{"compound": "MgCd2Zn4O7", "space_group": "Cm", "system": "-1% biaxial strain in the (001) plane", "method": "r2SCAN", "remark": "without LO-TO splitting", "top zone-centre optical mode [cm⁻¹]": 553}
{"compound": "La4CoIr3Ge4", "space_group": "I-42m", "method": "PBEsol", "alloy formation enthalpy from the P4/nmm parent compounds LaCoGe and LaIrGe [meV/atom]": 6.228, "isotropic Poisson ratio (VRH)": 0.287, "isotropic aggregate V_P [km/s]": 3.574, "polycrystalline shear wave velocity [km/s]": 1.952, "Θ_D (elastic) [K]": 235.1}